{"formula": "Al5NAs2P2", "sg": "R3m, no. 160", "xc": "HSE06", "mean atomic volume [Å³/atom]": 19.2}
{"formula": "NbMnNi2", "sg": "I4/mmm, no. 139", "case": "parallel spin alignment", "xc": "rVV10", "mean atomic volume [Å³/atom]": 12.9}
{"formula": "Tl6WO12", "sg": "R-3, no. 148", "case": "[11-20]–[0001] shear strain: +6.75%", "xc": "revPBE0", "E_onset (α = 10 μm⁻¹) [eV]": 3.389, "reflectivity R(λ = 589 nm) [%]": 18.28, "n(589 nm)": 2.493, "k (589 nm)": 0.002, "n(193 nm)": 1.913, "k (193 nm)": 1.300}
{"formula": "Ru5Ni", "sg": "Cmmm", "xc": "HSEsol", "electronic density of states near the Fermi level (within about 0.2 eV) [states/eV per atom]": 0.712}
{"formula": "FeCu2Co2Pt4", "sg": "Cm", "xc": "LDA", "magnetization M [μB per atom]": 0.86}
{"formula": "beta-Zn2V2O7", "xc": "optB88-vdW", "direction-averaged hole mass mh (harmonic mean) [m0]": 1.935}
{"formula": "CdTiO3", "sg": "I4/mcm", "xc": "r2SCAN", "calculated band gap Eg [eV]": 2.30, "experiment": "CdTiO3 (phase not stated): band gap = 2.8 eV"}
{"formula": "BaPdBN", "sg": "P4/nmm, no. 129", "case": "same cell size and shape as CaPdBN", "xc": "HSE06", "electronic density of states near the Fermi level (within about 0.2 eV) [states/eV per atom]": 0.121}
{"formula": "zinc-blende CdS", "sg": "F-43m", "case": "+2% uniaxial strain along [110]", "xc": "mTASK", "conduction-band effective mass [m0]": 0.22, "experiment": "unstrained CdS (hexagonal, P63mc): electron mass = 0.21 m_e"}
{"formula": "BaSr4Y4", "sg": "I4/mmm", "xc": "WC", "electronic density of states near the Fermi level (within about 0.2 eV) [states/eV per atom]": 1.798}
{"formula": "SnH2F2", "sg": "C2/c, no. 15", "xc": "rev-vdW-DF2", "mean atomic volume [Å³/atom]": 13.2}
{"formula": "MgBe7S5Se3", "sg": "P3m1", "xc": "r2SCAN", "E_onset (α = 10 μm⁻¹) [eV]": 5.245, "reflectivity R(λ = 589 nm) [%]": 16.60, "n(589 nm)": 2.375, "k (589 nm)": 0.000, "n(193 nm)": 3.893, "k (193 nm)": 1.280}
{"formula": "MgZn3S2Se2", "sg": "Cmm2, no. 35", "xc": "HSE06", "remark": "doubtful: it includes the strain energy of another functional's geometry", "formation energy from the elements [eV/atom]": -1.03}
{"formula": "Li12As2BiP", "sg": "Imm2, no. 44", "case": "-1.2% [010] uniaxial strain", "xc": "r2SCAN", "a [angstrom]": 4.418, "b [angstrom]": 15.59, "c [angstrom]": 7.668, "ρ_calc [g/cm3]": 2.975, "mean nearest-neighbour (NN) spacing [angstrom]": 2.535, "smallest first-neighbour distance of bismuth [angstrom]": 2.649}
{"formula": "Nb5Ag", "sg": "Cmmm, no. 65", "xc": "PBEsol", "mean atomic volume [Å³/atom]": 17.3}
{"formula": "Li2CdSiSe4", "sg": "Pmn21", "xc": "MACE-MPA-0+D3(BJ) (machine-learned potential)", "B0 [GPa]": 39}
{"formula": "EuZnBi", "sg": "P6_3/mmc, no. 194", "xc": "HSE06", "magnetization M [μB per atom]": 2.41}
{"formula": "Ca2OsBiO6", "sg": "R-3", "xc": "mBJ", "largest local magnetic moment (spin contribution) [μ_B]": 2.391, "median photon energy of the optical transitions [eV]": 6.126}
{"formula": "Bi4SSeTe4", "sg": "R3m, no. 160", "xc": "rev-vdW-DF2", "mean atomic volume [Å³/atom]": 32.1}
{"formula": "CePt2Al3", "sg": "P6/mmm, no. 191", "xc": "SevenNet-0 (machine-learned potential)", "formation energy from the elements [eV/atom]": -1.00}
{"formula": "Li3AcAs2", "sg": "P-3m1", "xc": "HSE06", "calculated smallest valence-to-conduction band gap at the same k-point [eV]": 1.462, "direction-averaged hole mass mh (harmonic mean) [m0]": 0.354, "shear modulus (VRH average) [GPa]": 39.13, "E_VRH [GPa]": 93.60, "elastic modulus C11 [GPa]": 109.2, "elastic modulus C12 [GPa]": 19.66}
{"formula": "Mg2GeSiO6", "sg": "Cc, no. 9", "xc": "MACE-MPA-0 (machine-learned potential)", "formation energy from the elements [eV/atom]": -2.63}
{"formula": "LaFe2Ge", "sg": "P6_3/mmc, no. 194", "xc": "PET-OMat-S (machine-learned potential)", "mean atomic volume [Å³/atom]": 19.3}
{"formula": "La2Zr2O7", "sg": "Fd-3m", "case": "+1% biaxial strain in the (001) plane", "xc": "HSE06", "calculated smallest valence-to-conduction band gap at the same k-point [eV]": 5.589, "direction-averaged hole mass mh (harmonic mean) [m0]": 0.809, "strain energy [meV per atom]": 2.731, "half-trace of the in-plane stress tensor (compression negative) [GPa]": 3.038}
{"formula": "Ba2La2O5", "sg": "P4/mmm", "xc": "SevenNet-0 (machine-learned potential)", "mean atomic volume [Å³/atom]": 20.9}
{"formula": "TiNb4N5", "sg": "C2/m, no. 12", "xc": "PET-OMat-S (machine-learned potential)", "shear modulus (VRH average) [GPa]": 119.6, "E_VRH [GPa]": 313.1, "Poisson's ratio νH in the Hill approximation": 0.309, "aggregate compressional wave velocity VP [km s⁻¹]": 7.573, "vt (polycrystal) [km s⁻¹]": 3.984, "Debye characteristic temperature from elastic data [K]": 600.3}
{"formula": "BaBi2Sc2O7", "sg": "R32, no. 155", "xc": "r2SCAN", "mean atomic volume [Å³/atom]": 20.3}
{"formula": "Ti4InGaC2", "sg": "R-3m, no. 166", "xc": "PET-MAD-S 1.6 (machine-learned potential)", "mean atomic volume [Å³/atom]": 14.3}
{"formula": "HgCl2", "sg": "Cmc2_1, no. 36", "xc": "HSE06@PBE", "calculated band gap Eg [eV]": 4.01, "experiment": "HgCl2 (Pnma): band gap = 4.4 eV"}
{"formula": "Np2Rh2Sn", "sg": "P4/mbm", "xc": "PBEsol", "magnetization M [μB per atom]": 1.32}
{"formula": "C5FeS5", "sg": "C2/c", "case": "at 4 GPa", "xc": "HSE12", "calculated band gap Eg [eV]": 2.43}
{"formula": "rock-salt GaAs", "sg": "Fm-3m", "xc": "WC", "formation energy from the elements [eV/atom]": -0.04, "experiment": "GaAs (zincblende, F-43m): formation enthalpy = -74 kJ/mol"}